Computed values

transition-state theory on r2SCAN+rVV10 run on Co(0001) (clean surface), reaction Ru(EtCp)2 → Ru(EtCp)* + EtCp* (Ru(EtCp)2 = bis(ethylcyclopentadienyl)ruthenium) at a full inhibitor layer of butanal (bound by butanal → C4H7O* + ½ H2; 6.1 per nm²), less one molecule per cell,, 1.47 nm² cell, gas at 10 Pa (remark: not checked against measurements; from a constrained structure, not a true saddle; the inhibitors move aside, over an unknown barrier; the reference layer relaxed to a lower form; with estimated vibrations) finished: log10 of the pre-exponential factor for the reaction from the adsorbed state in s⁻¹ at 250 °C = 13.1, lg(k/s⁻¹) for the reaction starting from the adsorbed state, 250 °C = -58.9
transition-state theory on r2SCAN+rVV10 run on W(110) (clean surface), reaction [C2H5O]* + Ru(tmm)(CO)3 → [C2H5O]Ru(tmm)(CO)2* + CO (Ru(tmm)(CO)3 = tricarbonyl(trimethylenemethane)ruthenium) at a full inhibitor layer of ethanol (bound by EtOH → C2H5O* + ½ H2; 6.7 per nm²), less one molecule per cell,, 1.48 nm² cell, gas at 10 Pa (remark: not checked against measurements; from a constrained structure, not a true saddle; the reference layer relaxed to a lower form; with estimated vibrations) finished: log10 of the pre-exponential factor for the reaction from the adsorbed state in s⁻¹ at 250 °C = 10.3, lg(k/s⁻¹) for the reaction starting from the adsorbed state, 250 °C = -28.2
transition-state theory on r2SCAN+rVV10 run on non-crystalline Si₃N₄ with 4.3 surface NH₂ and 4.3 surface NH per square nanometer, reaction [C2H3O2]* + TiCl4 → Cl* + [C2H3O2]TiCl3 at a full inhibitor layer of acetic acid (bound by AcOH + NH2* → C2H3O2* + NH3; 4.3 per nm²), 1.16 nm² cell, gas at 10 Pa (remark: not checked against measurements; its edge-sharing tetrahedra may be unusually reactive; one patch of a glass that a learned potential made; the slab has a lower form; with estimated vibrations) finished: log10 of the pre-exponential factor for the reaction from the adsorbed state in s⁻¹ at 250 °C = 13.1, lg(k/s⁻¹) for the reaction starting from the adsorbed state, 250 °C = -4.0
transition-state theory on r2SCAN+rVV10 run on bare (100) face of TiN, reaction [C2H5O]* + RuCp2 → C5H5* + [C2H5O]Ru(C5H5) (RuCp2 = bis(cyclopentadienyl)ruthenium) at a full inhibitor layer of ethanol (bound by EtOH → C2H5O* + ½ H2; 6.7 per nm²), less one molecule per cell,, 1.78 nm² cell, gas at 10 Pa (remark: not checked against measurements; a lower path may exist; from a constrained structure, not a true saddle; its electronic state is in doubt; with estimated vibrations) finished: log10 of the pre-exponential factor for the reaction from the adsorbed state in s⁻¹ at 250 °C = 12.8, lg(k/s⁻¹) for the reaction starting from the adsorbed state, 250 °C = -32.2
transition-state theory on r2SCAN+rVV10 run on amorphous HfO₂ with 6.7 OH/nm², reaction O-H* + HfI4 → O-HfI3* + HI at a full inhibitor layer of (dimethylamino)trimethylsilane (bound by SiMe3(NMe2) + H* → SiC3H9* + C2H7N; 2.5 per nm²), 1.19 nm² cell, gas at 10 Pa (remark: not checked against measurements; one patch of a glass that a learned potential made; with estimated vibrations) finished: log10 of the pre-exponential factor for the reaction from the adsorbed state in s⁻¹ at 250 °C = 13.1, lg(k/s⁻¹) for the reaction starting from the adsorbed state, 250 °C = -0.8
transition-state theory on r2SCAN+rVV10 run on bare Ru(0001), reaction [C4H7O]* + HfCp(NMe2)3 → NMe2* + [C4H7O]Hf(C5H5)(NMe2)2* (HfCp(NMe2)3 = (cyclopentadienyl)tris(dimethylamido)hafnium) at a full inhibitor layer of butanal (bound by butanal → C4H7O* + ½ H2; 3.8 per nm²), 1.57 nm² cell, gas at 10 Pa (remark: not checked against measurements; an unconfirmed saddle; with estimated vibrations) finished: log10 of the pre-exponential factor for the reaction from the adsorbed state in s⁻¹ at 250 °C = 8.4, lg(k/s⁻¹) for the reaction starting from the adsorbed state, 250 °C = -14.6
transition-state theory on r2SCAN+rVV10 run on amorphous SiO₂ with 4.1 OH/nm², reaction [C4H12NSi]* + Mo(C6H6)2 → [C4H12NSi]Mo(C6H6)* + C6H6 at a full inhibitor layer of bis(dimethylamino)dimethylsilane (bound by SiMe2(NMe2)2 + H* → SiC4H12N* + C2H7N; 2.1 per nm²), less one molecule per cell,, 1.45 nm² cell, gas at 10 Pa (remark: not checked against measurements; from a constrained structure, not a true saddle; one patch of a glass that a learned potential made; the reference layer relaxed to a lower form; the slab has a lower form; with estimated vibrations) finished: log10 of the pre-exponential factor for the reaction from the adsorbed state in s⁻¹ at 250 °C = 12.0, lg(k/s⁻¹) for the reaction starting from the adsorbed state, 250 °C = -12.9
transition-state theory on r2SCAN+rVV10 run on Pt(111) (clean surface), reaction MoCl5 → MoCl5* (between the inhibitors) at a full inhibitor layer of trimethoxy(propyl)silane (bound by Si(nPr)(OMe)3 → SiC6H15O3* + ½ H2; 1.8 per nm²), 1.67 nm² cell, gas at 10 Pa (remark: not checked against measurements; from a constrained structure, not a true saddle; the adsorbed precursor is ionized, so this holds only at about one per cell; the inhibitors move aside, over an unknown barrier; the top may be a constrained point on the way into the layer; with estimated vibrations) finished: log10 of the pre-exponential factor for the reaction from the adsorbed state in s⁻¹ at 400 °C = 12.2, lg(k/s⁻¹) for the reaction starting from the adsorbed state, 400 °C = 10.0
transition-state theory on r2SCAN+rVV10 run on amorphous Al₂O₃ with 7.2 OH/nm², reaction MoCl5 → MoCl4* + Cl* at a full inhibitor layer of hexanethiol (bound by HexSH + OH* → C6H13S* + H2O; 4.5 per nm²), 1.11 nm² cell, gas at 10 Pa (remark: not checked against measurements; a higher saddle may lie on the way; a surface atom is drawn up, over an unknown barrier; an unconfirmed saddle; one patch of a glass that a learned potential made; the slab has a lower form; with estimated vibrations) finished: log10 of the pre-exponential factor for the reaction from the adsorbed state in s⁻¹ at 400 °C = 10.3, lg(k/s⁻¹) for the reaction starting from the adsorbed state, 400 °C = -1.3
transition-state theory on r2SCAN+rVV10 run on H-terminated Si(100)-(2×1), one H per surface dimer atom, reaction Si-H* + MoO2Cl2 → Si-MoO2Cl* + HCl at a full inhibitor layer of butylphosphonic acid (bound by BuPO3H2 + H* → PC4H10O3* + H2; 5.1 per nm²), 1.18 nm² cell, gas at 10 Pa (remark: not checked against measurements; from a constrained structure, not a true saddle; other bonds change too; with estimated vibrations) finished: log10 of the pre-exponential factor for the reaction from the adsorbed state in s⁻¹ at 400 °C = 13.1, lg(k/s⁻¹) for the reaction starting from the adsorbed state, 400 °C = -20.0
transition-state theory on r2SCAN+rVV10 run on Si₀.₅Ge₀.₅(100)-2×1 surface with one chlorine atom bonded to each end of every dimer, reaction GeH4 → GeH3* + H*, 1.22 nm² cell, gas at 10 Pa (remark: this method missed its lab check on sticking probabilities; one random arrangement of the alloy; with estimated vibrations) finished: log10 of the pre-exponential factor for the reaction from the adsorbed state in s⁻¹ at 250 °C = 11.0, lg(k/s⁻¹) for the reaction starting from the adsorbed state, 250 °C = -5.9
transition-state theory on r2SCAN+rVV10 run on amorphous TiO2 with 4.1 OH per nm², reaction [C6H6N]* + Ru(tmm)(CO)3 → [C6H6N]Ru(tmm)(CO)2* + CO (Ru(tmm)(CO)3 = tricarbonyl(trimethylenemethane)ruthenium) at a full inhibitor layer of aniline (bound by aniline + OH* → C6H6N* + H2O; 2.7 per nm²), less one molecule per cell,, 1.46 nm² cell, gas at 10 Pa (remark: not checked against measurements; from a constrained structure, not a true saddle; one patch of a glass that a learned potential made; with estimated vibrations) finished: log10 of the pre-exponential factor for the reaction from the adsorbed state in s⁻¹ at 250 °C = 12.8, lg(k/s⁻¹) for the reaction starting from the adsorbed state, 250 °C = -5.3
transition-state theory on r2SCAN+rVV10 run on bare Cu(111), reaction HfCp(NMe2)3 → Hf(C5H5)(NMe2)2* + NMe2* (HfCp(NMe2)3 = (cyclopentadienyl)tris(dimethylamido)hafnium) at a full inhibitor layer of diethyl sulfide (bound by Et2S → C4H9S* + ½ H2; 2.7 per nm²), less one molecule per cell,, 1.48 nm² cell, gas at 10 Pa (remark: not checked against measurements; an unconfirmed saddle; the inhibitors move aside, over an unknown barrier; with estimated vibrations) finished: log10 of the pre-exponential factor for the reaction from the adsorbed state in s⁻¹ at 250 °C = 9.8, lg(k/s⁻¹) for the reaction starting from the adsorbed state, 250 °C = -1.3
transition-state theory on r2SCAN+rVV10 run on Cu₂O(100) with a bridging OH density of 5.6 nm⁻², as a model of the native oxide on Cu, reaction Ru(EtCp)2 → Ru(EtCp)* + EtCp* (Ru(EtCp)2 = bis(ethylcyclopentadienyl)ruthenium), 1.43 nm² cell, gas at 10 Pa (remark: this method missed its lab check on sticking probabilities; the saddle may be that of another motion; with estimated vibrations) finished: log10 of the pre-exponential factor for the reaction from the adsorbed state in s⁻¹ at 250 °C = 13.5, lg(k/s⁻¹) for the reaction starting from the adsorbed state, 250 °C = -16.7
transition-state theory on r2SCAN+rVV10 run on a-MoO₃ with 4.1 OH/nm² (Mo native oxide model), reaction [C4H9O3P]H* + MoO2Cl2 → [C4H9O3P]MoO2Cl* + HCl at a full inhibitor layer of butylphosphonic acid (bound by BuPO3H2 + OH* → PC4H10O3* + H2O; 3.4 per nm²), less one molecule per cell,, 1.46 nm² cell, gas at 10 Pa (remark: not checked against measurements; a structure isn't fully relaxed; from a constrained structure, not a true saddle; one patch of a glass that a learned potential made; the reference layer relaxed to a lower form; with estimated vibrations) finished: log10 of the pre-exponential factor for the reaction from the adsorbed state in s⁻¹ at 400 °C = 13.2, lg(k/s⁻¹) for the reaction starting from the adsorbed state, 400 °C = 8.3
transition-state theory on r2SCAN+rVV10 run on bare Mo(110), reaction Hf(NMe2)4 → Hf(NMe2)3* + NMe2* (Hf(NMe2)4 = tetrakis(dimethylamido)hafnium) at a full inhibitor layer of butanethiol (bound by BuSH → C4H9S* + ½ H2; 5.9 per nm²), 1.54 nm² cell, gas at 10 Pa (remark: not checked against measurements; a surface atom is drawn up, over an unknown barrier; from a constrained structure, not a true saddle; with estimated vibrations) finished: log10 of the pre-exponential factor for the reaction from the adsorbed state in s⁻¹ at 250 °C = 9.0, lg(k/s⁻¹) for the reaction starting from the adsorbed state, 250 °C = -62.1